Crystal; Space group; Method; Result
LiInZrS4; Imma, no. 74; r²SCAN shifted to the HSE06 gap; "refractive index at 589 nm (along a) 3.16; refractive index at 589 nm (along b) 2.78; refractive index at 589 nm (along c) 2.83"
NiCu2Zn; P4/mmm, no. 123; DFT (r2SCAN); "mean Bader charge (Ni) -0.15 e; mean Bader charge (Cu) -0.06 e; mean Bader charge (Zn) 0.27 e"
Y2Fe2Ga2C; C2/m, no. 12; DFT (r2SCAN); "mean Bader charge (Y) 1.70 e; mean Bader charge (Fe) 0.06 e; mean Bader charge (Ga) -0.90 e; mean Bader charge (C) -1.73 e"
Cs2Li2SnI6; C2/m; r²SCAN+rVV10; theoretical least direct gap with spin-orbit coupling 2.92 eV